Q: What does r2SCAN+rVV10 give for La6Ge3I5 (C2/m)?
A: The crystal density is 5.52 g/cm^3, the signed distance to the hull of all other phases (positive above) is -13 meV atom⁻¹, the E_coh is 4.65 eV per atom and the electronic density of states at the Fermi level N(EF) is 0.23 per eV per atom.

Q: What does r²SCAN give for Zn3H2Cl4 (C222)?
A: The crystal density is 2.86 g/cm^3, the signed distance to the hull of all other phases (positive above) is 36 meV atom⁻¹ and the E_coh is 2.47 eV per atom.

Task: estimate the r2SCAN+rVV10 result for Ca3AsHCl2 (P4/mmm).
Answer: crystal density 2.46 g/cm^3, signed distance to the hull of all other phases (positive above) 124 meV atom⁻¹ and E_coh 3.87 eV per atom

Q: What does r²SCAN give for Bi2CuO4 (C2/c)?
A: The crystal density is 8.38 g/cm^3 and the E_coh is 3.95 eV per atom.
As measured, Bi2CuO4 (P4/ncc) has a density of 8.56 g/cm³.

Q: What does r²SCAN give for W8Os2C7 (R-3m)?
A: The crystal density is 16.98 g/cm^3, the E_coh is 7.89 eV per atom and the electronic density of states at the Fermi level N(EF) is 0.295 per eV per atom.

Task: estimate the r2SCAN+rVV10 result for RbCoO2 (I-42d).
Answer: crystal density 4.71 g/cm^3 and E_coh 4.35 eV per atom
As measured, RbCoO2 (orthorhombic, Pbca) has a density of 4.46 g/cm³ (powder, directly measured, not X-ray density).

Q: What does r²SCAN give for LaCu4Si4 (Cmcm) (no spin)?
A: The crystal density is 6.00 g/cm^3, the E_coh is 4.45 eV per atom and the electronic density of states at the Fermi level N(EF) is 0.294 per eV per atom.

Task: estimate the r²SCAN result for SrAgO2 (P4/mmm).
Answer: crystal density 6.37 g/cm^3, signed distance to the hull of all other phases (positive above) -7 meV atom⁻¹, E_coh 4.25 eV per atom and electronic density of states at the Fermi level N(EF) 0.15 per eV per atom

Q: What does r²SCAN give for LiNi2Al (Fm-3m)?
A: The crystal density is 5.64 g/cm^3, the signed distance to the hull of all other phases (positive above) is 20 meV atom⁻¹, the E_coh is 3.98 eV per atom and the electronic density of states at the Fermi level N(EF) is 0.34 per eV per atom.

Q: What does r²SCAN give for KAg(CO3)F (Ima2)?
A: The crystal density is 3.70 g/cm^3, the signed distance to the hull of all other phases (positive above) is -29 meV atom⁻¹ and the E_coh is 4.49 eV per atom.

Q: What does r2SCAN+D4 give for PBr3 (R-3)?
A: The crystal density is 3.31 g/cm^3 and the signed distance to the hull of all other phases (positive above) is 10 meV atom⁻¹.
When PBr3 (Pnma) is measured, the density is 3.47 g/cm³ (from unit cell).

Task: estimate the optB86b-vdW result for Ho(OH)2Cl (P21/m).
Answer: crystal density 5.59 g/cm^3 and signed distance to the hull of all other phases (positive above) -55 meV atom⁻¹

Q: What does r²SCAN give for CoBe3B2 (P6/mmm)?
A: The crystal density is 4.12 g/cm^3, the E_coh is 4.60 eV per atom and the electronic density of states at the Fermi level N(EF) is 0.30 per eV per atom.

Q: What does GGA-PBE give for La4Sc3O10 (I4/mmm)?
A: The crystal density is 5.85 g/cm^3, the signed distance to the hull of all other phases (positive above) is 151 meV atom⁻¹, the E_coh is 6.84 eV per atom and the electronic density of states at the Fermi level N(EF) is 0.30 per eV per atom.

Q: What does r2SCAN+rVV10 give for K4H2Se (R-3m)?
A: The crystal density is 1.70 g/cm^3, the signed distance to the hull of all other phases (positive above) is 71 meV atom⁻¹ and the E_coh is 2.24 eV per atom.

Q: What does r²SCAN give for CaGdB8 (Cmmm)?
A: The crystal density is 4.56 g/cm^3, the signed distance to the hull of all other phases (positive above) is 3 meV atom⁻¹, the E_coh is 6.12 eV per atom and the electronic density of states at the Fermi level N(EF) is 0.14 per eV per atom.

Task: estimate the r²SCAN result for Sr3Ir2O9 (R-3m).
Answer: crystal density 7.43 g/cm^3, signed distance to the hull of all other phases (positive above) 1 meV atom⁻¹ and E_coh 5.11 eV per atom

Q: What does r2SCAN+rVV10 give for Cs3RbTe4 (Pmc21)?
A: The crystal density is 4.85 g/cm^3, the signed distance to the hull of all other phases (positive above) is 2 meV atom⁻¹ and the E_coh is 2.73 eV per atom.

Task: estimate the GGA-PBE result for Sr3Re2O9 (R-3m).
Answer: crystal density 7.12 g/cm^3, signed distance to the hull of all other phases (positive above) 20 meV atom⁻¹, E_coh 5.76 eV per atom and electronic density of states at the Fermi level N(EF) 0.33 per eV per atom

Q: What does GGA-PBE give for Lu2WO6 (P42/mnm)?
A: The crystal density is 8.76 g/cm^3, the signed distance to the hull of all other phases (positive above) is 50 meV atom⁻¹ and the E_coh is 6.89 eV per atom.

Q: What does r2SCAN+rVV10 give for Cu2GaAlSe4 (P2221)?
A: The crystal density is 5.23 g/cm^3, the signed distance to the hull of all other phases (positive above) is 1 meV atom⁻¹ and the E_coh is 3.88 eV per atom.

Q: What does GGA-PBEsol give for FeCo2Be (Fm-3m)?
A: The crystal density is 7.78 g/cm^3 and the electronic density of states at the Fermi level N(EF) is 0.62 per eV per atom.

Q: What does r²SCAN give for NbAg (P4/nmm)?
A: The crystal density is 9.30 g/cm^3, the signed distance to the hull of all other phases (positive above) is 258 meV atom⁻¹, the E_coh is 4.39 eV per atom and the electronic density of states at the Fermi level N(EF) is 0.76 per eV per atom.

Q: What does r²SCAN give for Ba2FeTiO6 (R3m)?
A: The crystal density is 5.94 g/cm^3, the signed distance to the hull of all other phases (positive above) is -1 meV atom⁻¹ and the E_coh is 5.88 eV per atom.